Calculated properties

OH-terminated amorphous SiO2 (4.1 OH nm⁻²), etch step (*O)Si(OH)3 + H2O(g) + H2O(g) → *OH + H2O(g) + Si(OH)4(g) (H2O breaking the last Si-O back bond, with a second H2O as the proton's relay; once the site has reacted with 2 H2O), at the silicon atom originally bound to oxygen at 1.61, 1.61, 1.63 and 1.65 Å, with the 1.63 Å bond being cleaved, 1.45 nm² slab model
functional: HSE06-D3(BJ)//r²SCAN+rVV10 with a ωB97M-V cluster correction
remark: r2SCAN+rVV10 missed its lab check on barriers; a higher saddle may lie on the way; one patch of a glass that a learned potential made; one site of one small amorphous model; the surface is metastable, as it has a lower form
E_act (adsorbed reactants → TS): 1.72 eV
relative TS energy (separated reactants = 0): 0.39 eV
ΔE‡_rev (adsorbed products → TS): 1.15 eV
largest forward energy span between any two states of the reaction profile, including desorption: 2.06 eV

clean stepped Si(001)-2×1 with rebonded SB steps, reaction SiH3CH3(g) → SiH2CH3* + H* (dissociative adsorption) at two neighbouring rebonded atoms at a step's foot (bare Si and bare Si), A = 4.73 nm² per surface cell
functional: rev-vdW-DF2//r²SCAN+rVV10
remark: r2SCAN+rVV10 missed its lab check on barriers; other bonds change too; the steps were kept buckled, though a level form with spins is lower in some methods
barrier height referenced to the adsorbed state: 0.30 eV